Calculated properties

Compound; Space group; Method; Result
SrMg₅Se₆; C2/m; DFT-HSE06; mean separation ⟨d⟩ between selenium and its 6 closest neighbors 2.808 Å
Li₂MgZrSe₂S₂; P2/m; DFT-PBEsol; "mean separation ⟨d⟩ between selenium and its 6 closest neighbors 2.656 Å; mean separation ⟨d⟩ between sulfur and its 6 closest neighbors 2.658 Å"
Na4Lu4Se5S3; Cm; DFT-HSE06; "mean separation ⟨d⟩ between selenium and its 6 closest neighbors 2.886 Å; mean separation ⟨d⟩ between sulfur and its 6 closest neighbors 2.874 Å"
Sc3AsSe; P21/m; DFT-r2SCAN; mean separation ⟨d⟩ between selenium and its 6 closest neighbors 2.700 Å
Pb₄Cd₂Te₅Se; C2/m; DFT-r2SCAN; "mean separation ⟨d⟩ between selenium and its 6 closest neighbors 3.089 Å; mean separation ⟨d⟩ between tellurium and its 6 closest neighbors 3.189 Å"
Zr₅Se₃S; Cm; DFT-r2SCAN; "mean separation ⟨d⟩ between selenium and its 6 closest neighbors 2.795 Å; mean separation ⟨d⟩ between sulfur and its 6 closest neighbors 2.681 Å"
PbSn5Se5S; Cm; DFT-PBEsol; "mean separation ⟨d⟩ between selenium and its 6 closest neighbors 2.982 Å; mean separation ⟨d⟩ between sulfur and its 6 closest neighbors 2.912 Å"
Mg₅SeS₃Te; Cm; DFT-HSE06; "mean separation ⟨d⟩ between selenium and its 6 closest neighbors 2.732 Å; mean separation ⟨d⟩ between sulfur and its 6 closest neighbors 2.661 Å"
Hg₄Tl₈TeSeO₂; C2/m; DFT-PBEsol; "mean separation ⟨d⟩ between selenium and its 6 closest neighbors 3.005 Å; mean separation ⟨d⟩ between tellurium and its 6 closest neighbors 3.092 Å"
Zr₂SeS; Imma; DFT-r2SCAN; mean separation ⟨d⟩ between selenium and its 6 closest neighbors 2.792 Å
NaAcPb2Se2S2; Imm2; DFT-HSE06; mean separation ⟨d⟩ between selenium and its 6 closest neighbors 3.067 Å
Mg₂Cd₄S₂Te₃Se; C2; DFT-r2SCAN; "mean separation ⟨d⟩ between selenium and its 6 closest neighbors 2.900 Å; mean separation ⟨d⟩ between tellurium and its 6 closest neighbors 2.978 Å"